Calculated properties

When trigonal lanthanum cobalt iridium oxide LaCoIrO₆ in P312 (at 600 K) is calculated with r²SCAN+U, the median free path (heat carriers) is 7.9 nm, the median speed (heat carriers) is 2.6 km/s and the median lifetime (heat carriers) is 3.4 ps.

When InIrSe3 in C2/m (at 600 K) is calculated with r2SCAN, the median free path (heat carriers) is 59 nm, the median speed (heat carriers) is 2.1 km/s and the median lifetime (heat carriers) is 26 ps.

We ran r2SCAN on cubic In₇GeIrO₈ in F4̄3m (at 600 K) and found that its median free path (heat carriers) is 33 nm, its median speed (heat carriers) is 2.8 km/s and its median lifetime (heat carriers) is 13 ps.

We ran r2SCAN on rhombohedral CaPt(BO₃)₂ in R3̄ (at 600 K) and found that its median free path (heat carriers) is 26 nm, its median speed (heat carriers) is 3.3 km/s and its median lifetime (heat carriers) is 7.1 ps.